Relaxed structures from a DFT study of the reaction N-H* + InMe3 → N-InMe2* + CH4 (first ligand exchange) on GaN(10-10), with one NH2 on each top Ga and one H on each top N

They can include metastable forms, forms that only their symmetry keeps from distorting, and reference structures, such as a clean host or a free molecule. Many lattices were held, and may come from another functional. Learned potentials proposed many of the starting structures, and made any amorphous part.

A slab (3 C, 48 Ga, 45 H, 1 In and 60 N atoms), relaxed in r2SCAN+rVV10 with the first 72 atoms held:
157
Lattice="10.8451 0 0 -4.9375 9.0948 0 0 0 30" pbc="T T F"
H 2.153 0.94 6
H 4.947 2.454 6.001
H 7.739 3.969 6
H -0.313 5.485 6.001
H 2.476 7.002 6
H 5.27 8.517 6.001
H 4.32 0.944 6.148
H 7.113 2.458 6.148
H -0.94 3.975 6.149
H 1.854 5.49 6.149
H 4.644 7.007 6.148
H -3.407 8.523 6.148
N 1.445 0.383 6.471
N 4.237 1.899 6.471
N 7.03 3.414 6.471
N -1.023 4.93 6.472
N 1.769 6.446 6.472
N 4.561 7.962 6.471
H 8.385 1.216 7.479
H 0.332 2.733 7.479
H 3.125 4.248 7.479
H 5.918 5.764 7.479
H -2.136 7.279 7.479
H 0.656 8.796 7.479
Ga 1.394 0.711 8.309
Ga 4.186 2.227 8.309
Ga 6.978 3.742 8.309
Ga -1.074 5.258 8.31
Ga 1.718 6.775 8.31
Ga 4.51 8.29 8.309
N 8.537 0.934 8.448
N 0.484 2.45 8.448
N 3.276 3.966 8.448
N 6.068 5.481 8.448
N -1.985 6.997 8.448
N 0.807 8.513 8.448
Ga 6.809 0.778 9.312
N 3.084 0.95 9.274
Ga -1.244 2.294 9.312
N 5.876 2.466 9.274
Ga 1.548 3.81 9.312
N 8.668 3.982 9.274
Ga 4.341 5.326 9.312
N 0.615 5.498 9.275
Ga -3.712 6.842 9.312
N 3.407 7.013 9.274
Ga -0.92 8.357 9.312
N 6.199 8.529 9.274
N 7.122 0.198 11.128
Ga 2.79 1.514 11.105
N -0.93 1.714 11.127
Ga 5.582 3.03 11.106
N 1.862 3.23 11.127
Ga 8.374 4.546 11.106
N 4.654 4.746 11.127
Ga 0.321 6.062 11.106
N -3.399 6.261 11.127
Ga 3.113 7.577 11.106
N -0.607 7.777 11.128
Ga 5.905 9.093 11.105
Ga 5.421 0.001 12.048
N 1.697 0.198 12.031
Ga 8.213 1.517 12.047
N 4.49 1.714 12.031
Ga 0.16 3.033 12.048
N 7.282 3.229 12.032
Ga 2.952 4.549 12.048
N -0.771 4.745 12.031
Ga 5.744 6.064 12.048
N 2.021 6.261 12.031
Ga -2.309 7.58 12.048
N 4.813 7.777 12.031
Ga 1.394 0.759 13.867
N 8.519 0.958 13.882
Ga 4.185 2.276 13.866
N 0.466 2.472 13.881
Ga 6.978 3.788 13.865
N 3.257 3.989 13.88
Ga -1.072 5.304 13.865
N 6.05 5.504 13.878
Ga 1.717 6.824 13.867
N -2.004 7.018 13.879
Ga 4.509 8.338 13.868
N 0.788 8.536 13.878
Ga 6.817 0.757 14.806
N 3.093 0.956 14.792
Ga -1.231 2.272 14.811
N 5.885 2.472 14.791
Ga 1.559 3.788 14.811
N 8.679 3.985 14.789
Ga 4.349 5.309 14.803
N 0.628 5.502 14.788
Ga -3.705 6.823 14.802
N 3.417 7.021 14.794
Ga -0.913 8.337 14.803
N -4.635 8.537 14.799
Ga -0.008 0.012 16.623
N 7.122 0.196 16.636
Ga 2.785 1.536 16.614
N -0.921 1.713 16.648
Ga 5.562 3.054 16.609
N 1.859 3.23 16.641
Ga -2.477 4.571 16.605
N 4.653 4.759 16.635
Ga 0.316 6.083 16.608
N -3.405 6.27 16.633
Ga 3.106 7.592 16.619
N -0.602 7.784 16.628
N 1.723 0.168 17.5
N 4.504 1.69 17.496
N 7.296 3.203 17.471
N -0.759 4.728 17.484
N 2.036 6.231 17.496
N 4.826 7.753 17.511
Ga 8.233 1.48 17.592
Ga 0.172 3.016 17.616
Ga 2.974 4.507 17.617
Ga 5.759 6.045 17.586
Ga -2.269 7.537 17.6
Ga 0.507 9.07 17.606
H 4.322 2.088 18.429
H 7.14 3.498 18.435
H -0.99 5.091 18.418
H 1.808 6.554 18.443
H 4.604 8.119 18.448
H 1.584 0.474 18.465
N 8.55 0.878 19.343
N 3.41 3.867 19.335
N -1.943 6.83 19.319
N 0.538 2.703 19.428
N 6.078 5.519 19.41
N 0.761 8.419 19.353
H 5.625 4.62 19.588
H 7.084 5.404 19.551
H -1 7.093 19.613
H 2.578 3.367 19.668
H 1.721 8.445 19.683
H 9.319 1.387 19.771
H 0.508 1.775 19.835
H -4.562 8.842 19.876
H 7.756 0.986 19.967
H 3.547 4.62 20.006
H -2.571 7.182 20.038
H 0.08 3.335 20.075
H 0.198 8.869 20.068
H 3.043 6.819 20.213
C -4.417 8.661 20.946
H -3.36 8.785 21.197
C 3.358 6.784 21.26
In 5.541 6.689 21.383
H -0.051 0.324 21.491
H 2.842 5.95 21.744
H 3.017 7.711 21.73
H 7.666 5.33 22.506
H 6.23 4.289 22.557
C 6.591 5.312 22.704
H 6.438 5.571 23.754

A slab (3 C, 48 Ga, 45 H, 1 In and 60 N atoms), relaxed in r2SCAN+rVV10 with the first 72 atoms held:
157
Lattice="10.8451 0 0 -4.9375 9.0948 0 0 0 30" pbc="T T F"
H 2.153 0.94 6
H 4.947 2.454 6.001
H 7.739 3.969 6
H -0.313 5.485 6.001
H 2.476 7.002 6
H 5.27 8.517 6.001
H 4.32 0.944 6.148
H 7.113 2.458 6.148
H -0.94 3.975 6.149
H 1.854 5.49 6.149
H 4.644 7.007 6.148
H -3.407 8.523 6.148
N 1.445 0.383 6.471
N 4.237 1.899 6.471
N 7.03 3.414 6.471
N -1.023 4.93 6.472
N 1.769 6.446 6.472
N 4.561 7.962 6.471
H 8.385 1.216 7.479
H 0.332 2.733 7.479
H 3.125 4.248 7.479
H 5.918 5.764 7.479
H -2.136 7.279 7.479
H 0.656 8.796 7.479
Ga 1.394 0.711 8.309
Ga 4.186 2.227 8.309
Ga 6.978 3.742 8.309
Ga -1.074 5.258 8.31
Ga 1.718 6.775 8.31
Ga 4.51 8.29 8.309
N 8.537 0.934 8.448
N 0.484 2.45 8.448
N 3.276 3.966 8.448
N 6.068 5.481 8.448
N -1.985 6.997 8.448
N 0.807 8.513 8.448
Ga 6.809 0.778 9.312
N 3.084 0.95 9.274
Ga -1.244 2.294 9.312
N 5.876 2.466 9.274
Ga 1.548 3.81 9.312
N 8.668 3.982 9.274
Ga 4.341 5.326 9.312
N 0.615 5.498 9.275
Ga -3.712 6.842 9.312
N 3.407 7.013 9.274
Ga -0.92 8.357 9.312
N 6.199 8.529 9.274
N 7.122 0.198 11.128
Ga 2.79 1.514 11.105
N -0.93 1.714 11.127
Ga 5.582 3.03 11.106
N 1.862 3.23 11.127
Ga 8.374 4.546 11.106
N 4.654 4.746 11.127
Ga 0.321 6.062 11.106
N -3.399 6.261 11.127
Ga 3.113 7.577 11.106
N -0.607 7.777 11.128
Ga 5.905 9.093 11.105
Ga 5.421 0.001 12.048
N 1.697 0.198 12.031
Ga 8.213 1.517 12.047
N 4.49 1.714 12.031
Ga 0.16 3.033 12.048
N 7.282 3.229 12.032
Ga 2.952 4.549 12.048
N -0.771 4.745 12.031
Ga 5.744 6.064 12.048
N 2.021 6.261 12.031
Ga -2.309 7.58 12.048
N 4.813 7.777 12.031
Ga 1.393 0.757 13.865
N 8.514 0.954 13.881
Ga 4.186 2.277 13.866
N 0.463 2.471 13.877
Ga 6.978 3.79 13.864
N 3.256 3.991 13.878
Ga -1.073 5.308 13.865
N 6.05 5.505 13.88
Ga 1.718 6.827 13.867
N -2.003 7.021 13.881
Ga 4.51 8.338 13.867
N 0.787 8.537 13.883
Ga 6.816 0.757 14.814
N 3.093 0.954 14.788
Ga 9.607 2.272 14.802
N 5.888 2.472 14.786
Ga 1.555 3.791 14.798
N -2.163 3.989 14.786
Ga 4.349 5.312 14.808
N 0.627 5.509 14.798
Ga 7.139 6.822 14.81
N 3.414 7.025 14.799
Ga -0.911 8.337 14.808
N -4.635 8.536 14.794
Ga 10.828 0.006 16.618
Ga 2.777 1.537 16.605
N 9.902 1.703 16.63
Ga 5.573 3.067 16.604
N 1.849 3.23 16.624
Ga 8.35 4.568 16.603
N 4.643 4.757 16.63
Ga 0.317 6.09 16.615
N -3.403 6.272 16.641
Ga 3.121 7.601 16.625
N 7.112 0.194 16.653
N -0.606 7.786 16.654
N 1.711 0.18 17.501
N 4.496 1.713 17.474
N 7.295 3.214 17.479
N -0.752 4.713 17.474
N 2.04 6.235 17.508
N 4.836 7.745 17.511
Ga 5.417 0.009 17.609
Ga 8.215 1.502 17.602
Ga 0.169 2.979 17.577
Ga 2.976 4.493 17.595
Ga -2.31 7.556 17.583
Ga 5.762 6.003 17.664
H 1.55 0.539 18.449
H 4.3 2.109 18.405
H 7.09 3.644 18.401
H -0.926 4.964 18.446
H 4.654 8.135 18.445
H 1.889 6.521 18.476
N 8.526 0.857 19.346
N 0.488 2.407 19.343
N 3.282 3.782 19.31
N 6.222 5.353 19.333
N -2.051 7.145 19.448
N 0.479 8.753 19.469
H -0.11 1.637 19.634
H 2.504 3.195 19.61
H -1.517 6.285 19.554
H 7.691 0.392 19.691
H 5.508 4.718 19.687
H -1.39 7.859 19.787
H 1.097 8.053 19.863
H 5.534 0.499 20.028
H 8.731 1.588 20.022
H 3.471 4.451 20.048
H 0.413 3.114 20.068
H 3.472 6.943 20.319
H 5.338 8.76 20.699
In 7.067 6.581 20.855
H 1.036 0.189 21.248
H 2.051 6.258 21.181
C 2.995 6.797 21.29
C 6.18 8.506 21.347
H -2.232 4.469 21.699
H 2.821 7.766 21.757
H 3.666 6.214 21.922
C -2.709 5.288 22.248
H 5.828 8.512 22.382
H -1.935 5.837 22.792
H 7.464 4.842 22.986

A slab (3 C, 48 Ga, 45 H, 1 In and 60 N atoms), relaxed in r2SCAN+rVV10 with the first 72 atoms held:
157
Lattice="10.8451 0 0 -4.9375 9.0948 0 0 0 30" pbc="T T F"
H 2.153 0.94 6
H 4.947 2.454 6.001
H 7.739 3.969 6
H -0.313 5.485 6.001
H 2.476 7.003 6
H 5.271 8.517 6.001
H 4.32 0.944 6.148
H 7.113 2.458 6.148
H -0.94 3.975 6.149
H 1.854 5.49 6.149
H 4.644 7.007 6.148
H -3.407 8.523 6.148
N 1.445 0.383 6.471
N 4.237 1.899 6.471
N 7.03 3.414 6.471
N -1.023 4.93 6.472
N 1.769 6.446 6.472
N 4.561 7.962 6.471
H 8.385 1.216 7.479
H 0.332 2.733 7.479
H 3.125 4.248 7.479
H 5.918 5.764 7.479
H -2.135 7.279 7.479
H 0.656 8.796 7.479
Ga 1.394 0.711 8.309
Ga 4.186 2.227 8.309
Ga 6.979 3.743 8.309
Ga -1.074 5.258 8.309
Ga 1.718 6.775 8.31
Ga 4.51 8.29 8.309
N 8.537 0.934 8.448
N 0.484 2.45 8.448
N 3.276 3.966 8.448
N 6.068 5.481 8.448
N -1.985 6.997 8.448
N 0.807 8.513 8.448
Ga 6.809 0.778 9.312
N 3.084 0.95 9.274
Ga -1.244 2.294 9.312
N 5.876 2.466 9.274
Ga 1.548 3.81 9.312
N 8.668 3.982 9.274
Ga 4.341 5.326 9.312
N 0.615 5.498 9.275
Ga -3.712 6.841 9.312
N 3.407 7.013 9.274
Ga -0.92 8.357 9.312
N 6.199 8.529 9.274
N 7.122 0.198 11.127
Ga 2.79 1.514 11.105
N -0.93 1.714 11.127
Ga 5.582 3.03 11.106
N 1.862 3.23 11.127
Ga 8.374 4.546 11.106
N 4.654 4.745 11.127
Ga 0.321 6.062 11.106
N -3.399 6.261 11.127
Ga 3.113 7.577 11.106
N -0.607 7.777 11.128
Ga 5.905 9.093 11.105
Ga 5.421 0.001 12.048
N 1.697 0.198 12.031
Ga 8.213 1.517 12.047
N 4.489 1.714 12.031
Ga 0.16 3.033 12.048
N 7.282 3.229 12.032
Ga 2.952 4.549 12.048
N -0.771 4.745 12.031
Ga 5.745 6.064 12.048
N 2.021 6.261 12.031
Ga -2.309 7.58 12.048
N 4.813 7.777 12.031
Ga 1.394 0.757 13.865
N 8.515 0.956 13.883
Ga 4.184 2.275 13.866
N 0.464 2.471 13.877
Ga 6.979 3.788 13.864
N 3.257 3.989 13.878
Ga -1.074 5.307 13.865
N 6.049 5.503 13.877
Ga 1.715 6.825 13.867
N -2.005 7.019 13.88
Ga 4.508 8.338 13.868
N 0.786 8.536 13.881
Ga 6.816 0.753 14.812
N 3.093 0.955 14.788
Ga -1.234 2.274 14.806
N 5.888 2.47 14.788
Ga 1.555 3.79 14.801
N -2.166 3.988 14.789
Ga 4.348 5.309 14.798
N 0.626 5.505 14.791
Ga 7.139 6.823 14.803
N 3.415 7.021 14.798
Ga -0.914 8.335 14.811
N 6.209 8.536 14.794
Ga -0.006 0.017 16.617
N 7.115 0.189 16.649
Ga 2.773 1.532 16.607
N -0.929 1.715 16.636
Ga 5.565 3.056 16.601
N 1.851 3.231 16.627
Ga -2.475 4.573 16.607
N 4.649 4.758 16.63
Ga 0.306 6.081 16.612
N 7.437 6.268 16.634
Ga 3.107 7.592 16.623
N -0.607 7.782 16.642
N 1.716 0.17 17.497
N 4.497 1.701 17.48
N 7.298 3.203 17.469
N -0.758 4.724 17.496
N 2.033 6.225 17.498
N 4.83 7.755 17.509
Ga 8.232 1.479 17.592
Ga 0.168 3.005 17.605
Ga 2.969 4.494 17.597
Ga 5.756 6.044 17.582
Ga -2.285 7.541 17.619
Ga 0.486 9.084 17.617
H 1.566 0.54 18.443
H 4.318 2.092 18.415
H 7.135 3.495 18.433
H -0.995 5.096 18.428
H 4.649 8.14 18.447
H 1.856 6.506 18.465
N 8.572 0.89 19.344
N 3.379 3.833 19.316
N -1.983 6.824 19.336
N 0.57 2.426 19.351
N 6.02 5.483 19.405
N 0.542 8.621 19.433
H 5.567 4.577 19.542
H 2.65 3.181 19.61
H 7.019 5.371 19.586
H 0.005 1.645 19.672
H -1.124 7.27 19.675
H 7.738 0.489 19.765
H 1.314 8.099 19.834
H 3.128 7.147 19.859
H 8.883 1.624 19.974
H 3.426 4.547 20.038
H -2.7 7.106 20.002
H 5.258 0.279 20.076
H 0.503 3.142 20.068
H -4.275 8.747 20.272
C 3.187 6.911 20.926
H 2.497 6.094 21.158
C -4.395 8.419 21.309
In 5.316 6.549 21.385
H 2.865 7.797 21.481
H -0.024 0.103 21.828
H -3.404 8.363 21.767
H 5.337 3.96 22.325
H 6.933 4.68 22.617
C 5.855 4.865 22.658
H 5.585 5.041 23.701

A slab (3 C, 48 Ga, 45 H, 1 In and 60 N atoms), relaxed in r2SCAN+rVV10 with the first 72 atoms held:
157
Lattice="10.8451 0 0 -4.9375 9.0948 0 0 0 30" pbc="T T F"
H 2.153 0.94 6
H 4.947 2.454 6.001
H 7.739 3.969 6
H -0.313 5.485 6.001
H 2.476 7.003 6
H 5.271 8.517 6.001
H 4.32 0.944 6.148
H 7.113 2.458 6.148
H -0.94 3.975 6.149
H 1.854 5.49 6.149
H 4.644 7.007 6.148
H -3.407 8.523 6.148
N 1.445 0.383 6.471
N 4.237 1.899 6.471
N 7.03 3.414 6.471
N -1.023 4.93 6.472
N 1.769 6.446 6.472
N 4.561 7.962 6.471
H 8.385 1.216 7.479
H 0.332 2.733 7.479
H 3.125 4.248 7.479
H 5.918 5.764 7.479
H -2.135 7.279 7.479
H 0.656 8.796 7.479
Ga 1.394 0.711 8.309
Ga 4.186 2.227 8.309
Ga 6.979 3.743 8.309
Ga -1.074 5.258 8.309
Ga 1.718 6.775 8.31
Ga 4.51 8.29 8.309
N 8.537 0.934 8.448
N 0.484 2.45 8.448
N 3.276 3.966 8.448
N 6.068 5.481 8.448
N -1.985 6.997 8.448
N 0.807 8.513 8.448
Ga 6.809 0.778 9.312
N 3.084 0.95 9.274
Ga -1.244 2.294 9.312
N 5.876 2.466 9.274
Ga 1.548 3.81 9.312
N 8.668 3.982 9.274
Ga 4.341 5.326 9.312
N 0.615 5.498 9.275
Ga -3.712 6.841 9.312
N 3.407 7.013 9.274
Ga -0.92 8.357 9.312
N 6.199 8.529 9.274
N 7.122 0.198 11.127
Ga 2.79 1.514 11.105
N -0.93 1.714 11.127
Ga 5.582 3.03 11.106
N 1.862 3.23 11.127
Ga 8.374 4.546 11.106
N 4.654 4.745 11.127
Ga 0.321 6.062 11.106
N -3.399 6.261 11.127
Ga 3.113 7.577 11.106
N -0.607 7.777 11.128
Ga 5.905 9.093 11.105
Ga 5.421 0.001 12.048
N 1.697 0.198 12.031
Ga 8.213 1.517 12.047
N 4.489 1.714 12.031
Ga 0.16 3.033 12.048
N 7.282 3.229 12.032
Ga 2.952 4.549 12.048
N -0.771 4.745 12.031
Ga 5.745 6.064 12.048
N 2.021 6.261 12.031
Ga -2.309 7.58 12.048
N 4.813 7.777 12.031
Ga 1.393 0.757 13.865
N 8.517 0.954 13.883
Ga 4.185 2.277 13.865
N 0.46 2.469 13.881
Ga 6.981 3.789 13.864
N 3.255 3.989 13.878
Ga -1.072 5.305 13.866
N 6.048 5.503 13.879
Ga 1.718 6.826 13.866
N -2.006 7.017 13.878
Ga 4.511 8.337 13.87
N 0.788 8.537 13.879
Ga 6.818 0.754 14.811
N 3.093 0.956 14.785
Ga 9.609 2.268 14.813
N 5.89 2.47 14.785
Ga 1.553 3.79 14.8
N -2.162 3.984 14.789
Ga 4.347 5.308 14.802
N 0.63 5.508 14.789
Ga 7.14 6.82 14.807
N 3.417 7.023 14.8
Ga -0.915 8.337 14.798
N -4.635 8.536 14.8
Ga 0.004 0.009 16.627
Ga 2.774 1.537 16.604
Ga 5.576 3.061 16.6
N 1.842 3.228 16.625
Ga -2.478 4.57 16.607
N 4.642 4.75 16.629
Ga 0.312 6.085 16.61
N 7.437 6.265 16.634
Ga 3.105 7.593 16.625
N -0.61 7.782 16.625
N 7.111 0.194 16.651
N 9.907 1.7 16.656
N 1.73 0.169 17.508
N 4.498 1.714 17.47
N 7.301 3.208 17.485
N -0.754 4.727 17.479
N 2.037 6.232 17.508
N 4.833 7.75 17.511
Ga 8.221 1.485 17.598
Ga 0.161 3.01 17.6
Ga 2.963 4.492 17.602
Ga 5.758 6.013 17.606
Ga -2.282 7.531 17.611
Ga 0.461 9.087 17.591
H 4.315 2.099 18.407
H 7.116 3.599 18.419
H -0.936 5.117 18.416
H 1.561 0.539 18.451
H 1.879 6.544 18.47
H 4.663 8.067 18.469
N 3.286 3.782 19.319
N 6.098 5.319 19.328
N -1.895 6.794 19.306
N 0.484 2.418 19.356
N 0.713 8.677 19.415
N 8.309 0.969 19.46
H 7.412 0.466 19.594
H 2.551 3.112 19.55
H 5.363 4.658 19.584
H -2.644 6.156 19.578
H -0.176 1.71 19.666
H 0.323 7.773 19.67
H 5.19 0.256 20.024
H 8.211 1.831 19.999
H 3.475 6.587 19.965
H -1.856 7.49 20.045
H -4.164 8.268 19.967
H 0.464 3.149 20.061
H 3.276 4.478 20.06
H 6.103 6.023 20.062
C 3.29 6.91 20.994
C -4.385 8.612 20.982
H 1.117 0.435 21.159
H 2.213 6.976 21.157
In 4.301 8.827 21.322
H 3.707 6.147 21.66
H -4.015 7.841 21.669
H 7.415 1.361 22.6
H 8.992 2.174 22.586
C 8.491 1.213 22.731
H 8.662 0.903 23.765

A slab (3 C, 48 Ga, 45 H, 1 In and 60 N atoms), relaxed in r2SCAN+rVV10 with the first 72 atoms held:
157
Lattice="10.8451 0 0 -4.9375 9.0948 0 0 0 30" pbc="T T F"
H 2.153 0.94 6
H 4.947 2.454 6.001
H 7.739 3.969 6
H -0.313 5.485 6.001
H 2.476 7.003 6
H 5.271 8.517 6.001
H 4.32 0.944 6.148
H 7.113 2.458 6.148
H -0.94 3.975 6.149
H 1.854 5.49 6.149
H 4.644 7.007 6.148
H -3.407 8.523 6.148
N 1.445 0.383 6.471
N 4.237 1.899 6.471
N 7.03 3.414 6.471
N -1.023 4.93 6.472
N 1.769 6.446 6.472
N 4.561 7.962 6.471
H 8.385 1.216 7.479
H 0.332 2.733 7.479
H 3.125 4.248 7.479
H 5.918 5.764 7.479
H -2.135 7.279 7.479
H 0.656 8.796 7.479
Ga 1.394 0.711 8.309
Ga 4.186 2.227 8.309
Ga 6.979 3.743 8.309
Ga -1.074 5.258 8.309
Ga 1.718 6.775 8.31
Ga 4.51 8.29 8.309
N 8.537 0.934 8.448
N 0.484 2.45 8.448
N 3.276 3.966 8.448
N 6.068 5.481 8.448
N -1.985 6.997 8.448
N 0.807 8.513 8.448
Ga 6.809 0.778 9.312
N 3.084 0.95 9.274
Ga -1.244 2.294 9.312
N 5.876 2.466 9.274
Ga 1.548 3.81 9.312
N 8.668 3.982 9.274
Ga 4.341 5.326 9.312
N 0.615 5.498 9.275
Ga -3.712 6.841 9.312
N 3.407 7.013 9.274
Ga -0.92 8.357 9.312
N 6.199 8.529 9.274
N 7.122 0.198 11.127
Ga 2.79 1.514 11.105
N -0.93 1.714 11.127
Ga 5.582 3.03 11.106
N 1.862 3.23 11.127
Ga 8.374 4.546 11.106
N 4.654 4.745 11.127
Ga 0.321 6.062 11.106
N -3.399 6.261 11.127
Ga 3.113 7.577 11.106
N -0.607 7.777 11.128
Ga 5.905 9.093 11.105
Ga 5.421 0.001 12.048
N 1.697 0.198 12.031
Ga 8.213 1.517 12.047
N 4.489 1.714 12.031
Ga 0.16 3.033 12.048
N 7.282 3.229 12.032
Ga 2.952 4.549 12.048
N -0.771 4.745 12.031
Ga 5.745 6.064 12.048
N 2.021 6.261 12.031
Ga -2.309 7.58 12.048
N 4.813 7.777 12.031
Ga 1.394 0.761 13.868
N 8.518 0.958 13.881
Ga 4.184 2.278 13.867
N 0.463 2.472 13.883
Ga 6.977 3.789 13.866
N 3.256 3.99 13.881
Ga -1.074 5.304 13.864
N 6.049 5.504 13.879
Ga 1.718 6.824 13.866
N -2.006 7.018 13.877
Ga 4.509 8.338 13.867
N 0.787 8.536 13.877
Ga 6.815 0.759 14.805
N 3.092 0.959 14.796
Ga 9.61 2.27 14.812
N 5.884 2.473 14.791
Ga 1.558 3.788 14.811
N -2.165 3.986 14.79
Ga 4.349 5.308 14.808
N 0.625 5.502 14.787
Ga 7.139 6.824 14.8
N 3.418 7.021 14.791
Ga -0.914 8.34 14.796
N -4.636 8.538 14.801
Ga 10.83 0.009 16.625
N 7.119 0.203 16.631
Ga 2.792 1.54 16.62
Ga 5.566 3.048 16.615
N 1.858 3.228 16.642
Ga 8.357 4.567 16.605
N 4.651 4.75 16.634
Ga 0.317 6.089 16.603
N 7.439 6.271 16.632
Ga 3.105 7.601 16.613
N -0.612 7.785 16.624
N 9.913 1.707 16.652
N 1.717 0.175 17.505
N 4.509 1.682 17.506
N 7.292 3.213 17.48
N -0.755 4.72 17.478
N 2.035 6.238 17.482
N 4.826 7.747 17.509
Ga 8.22 1.494 17.604
Ga 0.176 3.001 17.606
Ga 2.97 4.519 17.613
Ga 5.757 6.022 17.612
Ga -2.288 7.55 17.567
Ga 0.51 9.057 17.61
H 4.324 2.082 18.438
H 7.135 3.583 18.425
H -0.926 5.036 18.433
H 1.804 6.577 18.424
H 1.587 0.464 18.476
H 4.593 8.086 18.45
N 3.345 3.883 19.338
N 6.208 5.397 19.337
N 0.803 8.32 19.322
N 8.406 0.867 19.368
N 0.509 2.661 19.426
N -1.985 7.041 19.394
H -0.978 6.935 19.543
H -2.448 6.148 19.574
H 1.76 8.504 19.621
H 2.507 3.408 19.687
H 5.556 4.68 19.65
H 9.264 1.18 19.812
H 0.47 1.711 19.777
H 5.944 8.654 19.937
H 7.655 1.195 19.97
H 3.551 4.618 20.009
H 0.207 8.726 20.04
H -0.034 3.225 20.072
H 6.194 6.121 20.052
H 3.653 1.35 20.444
C 6.147 8.54 21.008
C 3.575 0.862 21.42
H 5.468 7.764 21.377
In -2.57 8.129 21.397
H -0.054 0.378 21.502
H 4.585 0.703 21.81
H 3.082 1.582 22.081
H -2.673 5.546 22.365
H -1.002 6.133 22.486
C -2.052 6.407 22.63
H -2.198 6.609 23.694

A slab (3 C, 48 Ga, 45 H, 1 In and 60 N atoms), relaxed in r2SCAN+rVV10 with the first 72 atoms held:
157
Lattice="10.8451 0 0 -4.9375 9.0948 0 0 0 30" pbc="T T F"
H 2.153 0.94 6
H 4.947 2.454 6.001
H 7.739 3.969 6
H -0.313 5.485 6.001
H 2.476 7.002 6
H 5.27 8.517 6.001
H 4.32 0.944 6.148
H 7.113 2.458 6.148
H -0.94 3.975 6.149
H 1.854 5.49 6.149
H 4.644 7.007 6.148
H -3.407 8.523 6.148
N 1.445 0.383 6.471
N 4.237 1.899 6.471
N 7.03 3.414 6.471
N -1.023 4.93 6.472
N 1.769 6.446 6.472
N 4.561 7.962 6.471
H 8.385 1.216 7.479
H 0.332 2.733 7.479
H 3.125 4.248 7.479
H 5.918 5.764 7.479
H -2.136 7.279 7.479
H 0.656 8.796 7.479
Ga 1.394 0.711 8.309
Ga 4.186 2.227 8.309
Ga 6.978 3.742 8.309
Ga -1.074 5.258 8.31
Ga 1.718 6.775 8.31
Ga 4.51 8.29 8.309
N 8.537 0.934 8.448
N 0.484 2.45 8.448
N 3.276 3.966 8.448
N 6.068 5.481 8.448
N -1.985 6.997 8.448
N 0.807 8.513 8.448
Ga 6.809 0.778 9.312
N 3.084 0.95 9.274
Ga -1.244 2.294 9.312
N 5.876 2.466 9.274
Ga 1.548 3.81 9.312
N 8.668 3.982 9.274
Ga 4.341 5.326 9.312
N 0.615 5.498 9.275
Ga -3.712 6.842 9.312
N 3.407 7.013 9.274
Ga -0.92 8.357 9.312
N 6.199 8.529 9.274
N 7.122 0.198 11.128
Ga 2.79 1.514 11.105
N -0.93 1.714 11.127
Ga 5.582 3.03 11.106
N 1.862 3.23 11.127
Ga 8.374 4.546 11.106
N 4.654 4.746 11.127
Ga 0.321 6.062 11.106
N -3.399 6.261 11.127
Ga 3.113 7.577 11.106
N -0.607 7.777 11.128
Ga 5.905 9.093 11.105
Ga 5.421 0.001 12.048
N 1.697 0.198 12.031
Ga 8.213 1.517 12.047
N 4.49 1.714 12.031
Ga 0.16 3.033 12.048
N 7.282 3.229 12.032
Ga 2.952 4.549 12.048
N -0.771 4.745 12.031
Ga 5.744 6.064 12.048
N 2.021 6.261 12.031
Ga -2.309 7.58 12.048
N 4.813 7.777 12.031
Ga 1.394 0.76 13.866
N 8.517 0.957 13.882
Ga 4.184 2.278 13.868
N 0.463 2.472 13.881
Ga 6.978 3.789 13.866
N 3.254 3.989 13.883
Ga -1.074 5.303 13.865
N 6.048 5.504 13.877
Ga 1.717 6.824 13.865
N -2.004 7.019 13.878
Ga 4.51 8.338 13.865
N 0.788 8.537 13.879
Ga 6.816 0.761 14.804
N 3.092 0.959 14.796
Ga 9.61 2.273 14.811
N 5.885 2.474 14.795
Ga 1.555 3.785 14.812
N 8.678 3.985 14.789
Ga 4.351 5.306 14.806
N 0.628 5.503 14.785
Ga 7.139 6.822 14.802
N 3.417 7.021 14.79
Ga -0.915 8.341 14.798
N -4.635 8.538 14.792
Ga 10.832 0.016 16.614
N 7.113 0.207 16.639
Ga 2.783 1.532 16.622
N -0.931 1.715 16.646
Ga 5.573 3.05 16.62
N 1.852 3.221 16.647
Ga 8.358 4.567 16.607
N 4.655 4.747 16.634
Ga 0.306 6.086 16.6
N 7.434 6.264 16.627
Ga 3.107 7.605 16.608
N -0.611 7.79 16.629
N 1.713 0.162 17.497
N 4.503 1.694 17.51
N 7.298 3.205 17.499
N -0.766 4.733 17.473
N 2.038 6.233 17.469
N 4.827 7.755 17.495
Ga 8.233 1.485 17.611
Ga 0.164 3.025 17.612
Ga 2.975 4.505 17.601
Ga 5.752 6.034 17.605
Ga -2.289 7.525 17.596
Ga 0.489 9.078 17.583
H 4.308 2.085 18.444
H 7.15 3.575 18.444
H -0.931 5.119 18.412
H 1.871 6.52 18.434
H 4.591 8.116 18.43
H 1.548 0.447 18.464
N 8.539 0.777 19.337
N 3.304 3.886 19.338
N -1.881 6.865 19.314
N 6.161 5.469 19.353
N 0.745 8.518 19.407
N 0.396 2.79 19.451
H 0.294 7.61 19.541
H -2.612 6.214 19.606
H 1.742 8.405 19.597
H 9.421 1.151 19.688
H 2.415 3.573 19.736
H 5.609 4.683 19.683
H 2.729 1.07 19.892
H 0.816 1.98 19.892
H 7.842 1.08 20.015
H -0.339 3.145 20.05
H 3.663 4.598 19.967
H -1.835 7.58 20.035
H 6.084 6.189 20.065
H 6.211 2.665 20.189
C 2.818 0.811 20.952
C 6.082 2.384 21.239
H -2.772 9.059 21.183
In 4.962 0.507 21.375
H 2.475 1.678 21.525
H 7.067 2.357 21.713
H 5.502 3.18 21.715
H 0.14 7.044 22.393
H 1.704 7.833 22.673
C 0.621 7.978 22.699
H 0.334 8.179 23.733
